First-principles data

At the RPBE on rescaled r²SCAN geometries level, an Ar interstitial in AlIr in #221 (under 1 bar of Ar, if no compound forms) (remark: not checked against measurements; the real crystal is probably full of vacancies, unlike this ideal one; the small cell strains the interstitial, raising its energy) shows a base-10 logarithm of the solid solubility of argon at 100 °C in atoms per matrix atom of -200.2, a base-10 logarithm of the solid solubility of argon at 400 °C in atoms per matrix atom of -113.9 and a base-10 logarithm of the solid solubility of argon at 800 °C in atoms per matrix atom of -73.8.